compound  space group  functional  result
Magnéli phase O$_{9}$V$_{5}$  -  r2SCAN  equilibrium crystal shape (ECS) elongation 1.28; equilibrium morphology flatness 1.04; area fraction of the dominant facet family in the Wulff shape 25 %; average surface energy of the equilibrium crystal shape 1.10 J/m2; E$_{form}$ (5 nm NP) -2.579 eV per atom; Wadell sphericity of the Wulff polyhedron 0.91
IMg$_{12}$SbTe$_{10}$  P-4m2, #115  r²SCAN+rVV10  density 3.76 g/cc; energy relative to the most stable decomposition products 9 meV per atom; E$_{coh}$ per atom 3.10 eV per atom